r2SCAN predicts that the (331) surface plane of fluorite-type mercuric fluoride (F termination above Hg) has a surface formation energy of 0.47 J/m2. r2SCAN predicts that the (001) surface plane of ThCr2Si2-type ScCo2Si2 (Sc termination above Si) has a workfunction of 3.08 eV. r2SCAN with HSE06 band edges predicts that the F(O) defect in Ge2ON2 in Cmc2_1 (in equilibrium with the phases into which the crystal would decompose) has a defect formation energy at the valence band maximum (q = +1) of -1.78 eV, a defect formation energy at the valence band maximum (q = -1) of 4.30 eV and a defect formation energy at the valence band maximum (q = -2) of 9.24 eV. DD-RSH-CAM predicts that F on O's site in baddeleyite-type NbON in P21/c has a charge-state transition level (+/0) referenced to the VBM of 2.80 eV and a charge-state transition level (+/0) under the CBM of 0.02 eV.